| crystal | space group | functional | remark | formation energy per atom [eV per atom] |
|---|---|---|---|---|
| half-Heusler ZrPdGe | - | PET-OMAD-S (machine-learned potential) | - | -0.82 |
| lanthanum yttrium silicide LaY₂Si₆ | R3̄m, No. 166 | RPA@r2SCAN | doubtful: it includes the strain energy of another functional's geometry | -0.50 |
| Ga₄AlP₂Bi₃ | R3m, No. 160 | DFT-LDA | - | -0.08 |
| strontium silver oxide SrAgO₂ | P4/mmm, No. 123 | DFT (PBEsol) | - | -1.55 |
| lanthanum nickel copper silicide LaNiCuSi₂ | I4̄m2, No. 119 | DFT-LDA | - | -0.67 |
| Cd₃HgSb₄AsP₃ | Cm, No. 8 | MACE-MPA-0 (machine-learned potential) | - | 0.12 |
| K2Zn2PAs | P-6m2 | DFT (PBEsol) | - | -0.43 |
| As₄Se₃SCl₄ | Cm, No. 8 | r2SCAN+D3(BJ) | - | -0.43 |
| europium molybdenum cobalt phosphide EuMoCoP₂ | I4̄m2, No. 119 | MACE-MPA-0 (machine-learned potential) | - | -0.75 |
| silver silicide Ag₂Si | R3̄m, No. 166 | HSE06 hybrid DFT | - | 0.23 |
| niobium molybdenum nitride NbMoN | P31m, No. 157 | r2SCAN meta-GGA | - | -0.68 |
| yttrium rhodium selenide YRhSe | F4̄3m, No. 216 | rSCAN | - | -1.22 |
| cesium yttrium zinc selenide CsYZnSe₃ | Cmcm, No. 63 | optB88-vdW | doubtful: it includes the strain energy of another functional's geometry | -1.60 |
| MgY₂Rh intermetallic | P4/mmm, No. 123 | OFR2 | - | -0.46 |
| CaGa₂S₂Te₂ | C2, No. 5 | DFT-LDA | - | -0.92 |
| MgCd2ZnTe4 | R3m | GAM | - | -0.38 |